crystal; symmetry; theory; result
SrMgRh; P4/nmm; r2SCAN meta-GGA; "states at the Fermi level per eV per atom of its element (Sr 4d) 0.60; states at the Fermi level per eV per atom of its element (Rh 4d) 0.47"
LaTeF; No. 187; r2SCAN meta-GGA; "field gradient Vzz (La) 8.48 ×10²¹ V/m²; field gradient's asymmetry (La) 0.00; quadrupole coupling size (La) 42.2 MHz; highest NQR line (La) 9.05 MHz; field gradient Vzz (Te) 7.54 ×10²¹ V/m²; field gradient's asymmetry (Te) 0.00"